{"compound": "tetragonal MoB", "system": "r²SCAN geometry", "method": "r2SCAN", "ρλ along the a axis at constant λ [×10⁻¹⁶ Ω m²]": 9.22, "ρλ along the c axis at constant λ [×10⁻¹⁶ Ω m²]": 13.9, "resistivity-mean free path product ρλ in the constant-λ approximation (from the orientationally averaged conductivity) [×10⁻¹⁶ Ω m²]": 10.4}
{"compound": "GaY3C", "space_group": "Pm-3m", "system": "r²SCAN geometry", "method": "r2SCAN", "remark": "its Fermi surface is small, so slight doping could change this greatly", "ρ₀ × λ, isotropic constant electron mean free path [×10⁻¹⁶ Ω m²]": 297}
{"compound": "CuZr2Ge4", "space_group": "Cmcm", "system": "r2SCAN cell and atomic positions, with b > a > c", "method": "r2SCAN", "ρλ along the a axis at constant λ [×10⁻¹⁶ Ω m²]": 17.4, "(ρ₀λ)_b, constant mean free path [×10⁻¹⁶ Ω m²]": 48.6, "ρλ along the c axis at constant λ [×10⁻¹⁶ Ω m²]": 19.3, "resistivity-mean free path product ρλ in the constant-λ approximation (from the orientationally averaged conductivity) [×10⁻¹⁶ Ω m²]": 23.1}
{"compound": "Ta3B2", "space_group": "P4/mbm", "system": "r²SCAN geometry", "method": "HSE06", "ρλ along the a axis at constant λ [×10⁻¹⁶ Ω m²]": 18.7, "ρλ along the c axis at constant λ [×10⁻¹⁶ Ω m²]": 11.8, "resistivity-mean free path product ρλ in the constant-λ approximation (from the orientationally averaged conductivity) [×10⁻¹⁶ Ω m²]": 15.6}
{"compound": "CdPd5P", "space_group": "P4/mmm", "system": "r²SCAN geometry", "method": "HSE06", "ρλ along the a axis at constant λ [×10⁻¹⁶ Ω m²]": 18.0, "ρλ along the c axis at constant λ [×10⁻¹⁶ Ω m²]": 14.1, "resistivity-mean free path product ρλ in the constant-λ approximation (from the orientationally averaged conductivity) [×10⁻¹⁶ Ω m²]": 16.5}
{"compound": "Ir2YSi2", "space_group": "P4/nmm", "system": "r²SCAN geometry", "method": "PBEsol", "ρλ along the a axis at constant λ [×10⁻¹⁶ Ω m²]": 11.8, "ρλ along the c axis at constant λ [×10⁻¹⁶ Ω m²]": 40.2, "resistivity-mean free path product ρλ in the constant-λ approximation (from the orientationally averaged conductivity) [×10⁻¹⁶ Ω m²]": 15.4}
{"compound": "Zn13Rh", "space_group": "C2/m", "system": "r2SCAN-relaxed structure, c < b < a", "method": "r2SCAN", "resistivity-mean free path product ρλ in the constant-λ approximation (from the orientationally averaged conductivity) [×10⁻¹⁶ Ω m²]": 15.5}
{"compound": "γ2-Zn13Co", "system": "r2SCAN-relaxed structure, c < b < a", "method": "HSE06", "resistivity-mean free path product ρλ in the constant-λ approximation (from the orientationally averaged conductivity) [×10⁻¹⁶ Ω m²]": 18.7}
{"compound": "In2Pd8Se", "space_group": "P4/mmm", "system": "r²SCAN geometry", "method": "HSE06", "ρλ along the a axis at constant λ [×10⁻¹⁶ Ω m²]": 22.9, "ρλ along the c axis at constant λ [×10⁻¹⁶ Ω m²]": 37.7, "resistivity-mean free path product ρλ in the constant-λ approximation (from the orientationally averaged conductivity) [×10⁻¹⁶ Ω m²]": 26.3}
{"compound": "GaSrGe", "space_group": "P63/mmc", "system": "r²SCAN geometry", "method": "PBEsol", "ρλ along the a axis at constant λ [×10⁻¹⁶ Ω m²]": 33.0, "ρλ along the c axis at constant λ [×10⁻¹⁶ Ω m²]": 19.7, "resistivity-mean free path product ρλ in the constant-λ approximation (from the orientationally averaged conductivity) [×10⁻¹⁶ Ω m²]": 27.0}
{"compound": "Pb2Mg2Ba", "space_group": "P4/nmm", "system": "r²SCAN geometry", "method": "PBEsol", "ρλ along the a axis at constant λ [×10⁻¹⁶ Ω m²]": 21.2, "ρλ along the c axis at constant λ [×10⁻¹⁶ Ω m²]": 273, "resistivity-mean free path product ρλ in the constant-λ approximation (from the orientationally averaged conductivity) [×10⁻¹⁶ Ω m²]": 30.6}
{"compound": "AlB2-type TaB2", "space_group": "P6/mmm", "method": "RPBE", "remark": "not checked against measurements", "ρλ along the a axis at constant λ [×10⁻¹⁶ Ω m²]": 5.94, "ρλ along the c axis at constant λ [×10⁻¹⁶ Ω m²]": 5.72, "direction-averaged ρ₀λ product (constant mean free path approximation) [×10⁻¹⁶ Ω m²]": 5.87}
{"compound": "Rh3YC", "space_group": "Pm-3m", "system": "r²SCAN geometry", "method": "PBEsol", "ρ₀ × λ, isotropic constant electron mean free path [×10⁻¹⁶ Ω m²]": 74.5}
{"compound": "Pd3Pb2Te2", "space_group": "Pmmn", "system": "r2SCAN structure, axes a < c < b", "method": "HSE06", "ρλ along the a axis at constant λ [×10⁻¹⁶ Ω m²]": 30.9, "(ρ₀λ)_b, constant mean free path [×10⁻¹⁶ Ω m²]": 29.2, "ρλ along the c axis at constant λ [×10⁻¹⁶ Ω m²]": 53.8, "resistivity-mean free path product ρλ in the constant-λ approximation (from the orientationally averaged conductivity) [×10⁻¹⁶ Ω m²]": 35.2}
{"compound": "Zr2CS MAX phase", "space_group": "P63/mmc", "system": "r2SCAN structure", "method": "LAK", "ρλ along the a axis at constant λ [×10⁻¹⁶ Ω m²]": 23.9, "ρλ along the c axis at constant λ [×10⁻¹⁶ Ω m²]": 50.9, "resistivity-mean free path product ρλ in the constant-λ approximation (from the orientationally averaged conductivity) [×10⁻¹⁶ Ω m²]": 29.1}
{"compound": "rock-salt HgTe", "space_group": "Fm-3m", "system": "r2SCAN structure", "method": "r2SCAN+SOC", "remark": "without dispersion, so weakly bound layers or chains may lie too far apart; the lattice has imaginary phonons at 295 K in one or more functionals", "ρ₀ × λ, isotropic constant electron mean free path [×10⁻¹⁶ Ω m²]": 12.5}
{"compound": "PtBaAs2", "space_group": "Cmcm", "system": "r2SCAN cell and atomic positions, with b > a > c", "method": "r2SCAN+SOC", "ρλ along the a axis at constant λ [×10⁻¹⁶ Ω m²]": 19.8, "(ρ₀λ)_b, constant mean free path [×10⁻¹⁶ Ω m²]": 58.8, "ρλ along the c axis at constant λ [×10⁻¹⁶ Ω m²]": 17.6, "resistivity-mean free path product ρλ in the constant-λ approximation (from the orientationally averaged conductivity) [×10⁻¹⁶ Ω m²]": 24.1}
{"compound": "tetragonal MoSi2", "system": "r²SCAN geometry", "method": "r2SCAN+SOC", "ρλ along the a axis at constant λ [×10⁻¹⁶ Ω m²]": 65.1, "ρλ along the c axis at constant λ [×10⁻¹⁶ Ω m²]": 50.1, "resistivity-mean free path product ρλ in the constant-λ approximation (from the orientationally averaged conductivity) [×10⁻¹⁶ Ω m²]": 59.2}
{"compound": "Zr2Ni12P7", "space_group": "P-6", "system": "r2SCAN structure", "method": "r2SCAN", "ρλ along the a axis at constant λ [×10⁻¹⁶ Ω m²]": 59.9, "ρλ along the c axis at constant λ [×10⁻¹⁶ Ω m²]": 23.4, "resistivity-mean free path product ρλ in the constant-λ approximation (from the orientationally averaged conductivity) [×10⁻¹⁶ Ω m²]": 39.4}
{"compound": "C15 YAl2", "method": "RPBE", "remark": "not checked against measurements", "ρ₀ × λ, isotropic constant electron mean free path [×10⁻¹⁶ Ω m²]": 17.3}
{"compound": "L12 Pt3Y", "system": "r²SCAN geometry", "method": "LAK", "ρ₀ × λ, isotropic constant electron mean free path [×10⁻¹⁶ Ω m²]": 10.9}
{"compound": "Pd5Ca", "space_group": "P6/mmm", "system": "r²SCAN geometry", "method": "PBEsol", "ρλ along the a axis at constant λ [×10⁻¹⁶ Ω m²]": 11.9, "ρλ along the c axis at constant λ [×10⁻¹⁶ Ω m²]": 6.62, "resistivity-mean free path product ρλ in the constant-λ approximation (from the orientationally averaged conductivity) [×10⁻¹⁶ Ω m²]": 9.40}
{"compound": "HfNi4P2", "space_group": "P42/mnm", "system": "r2SCAN structure", "method": "r2SCAN", "ρλ along the a axis at constant λ [×10⁻¹⁶ Ω m²]": 12.4, "ρλ along the c axis at constant λ [×10⁻¹⁶ Ω m²]": 11.0, "resistivity-mean free path product ρλ in the constant-λ approximation (from the orientationally averaged conductivity) [×10⁻¹⁶ Ω m²]": 11.9}
{"compound": "NiNbP", "space_group": "Pnma", "system": "r²SCAN meta-GGA geometry, axes labelled c, a, b from longest to shortest", "method": "PBEsol", "ρλ along the a axis at constant λ [×10⁻¹⁶ Ω m²]": 38.9, "(ρ₀λ)_b, constant mean free path [×10⁻¹⁶ Ω m²]": 42.3, "ρλ along the c axis at constant λ [×10⁻¹⁶ Ω m²]": 33.4, "resistivity-mean free path product ρλ in the constant-λ approximation (from the orientationally averaged conductivity) [×10⁻¹⁶ Ω m²]": 37.9}